Simulation summary

Q: What does RPBE ΔSCF on r2SCAN+rVV10 geometries give for a surface Ir atom (bonded to H and 9 Ir; 0.1 Å above the adsorbate-free surface's top heavy atom) beside the adsorbed product of the step H2O → OH* + H* (H2O dissociates at a bond to H) on Ir(111) (clean surface) (surface coverage 0.98 nm⁻²) (remark: the product may have lower forms)?
A: The iridium 4f7/2 electron binding energy below the Fermi level after calibration against a single experimental peak is 60.54 eV and the binding energy offset of the iridium 4f7/2 photoemission peak from the substrate's own peak is -0.26 eV.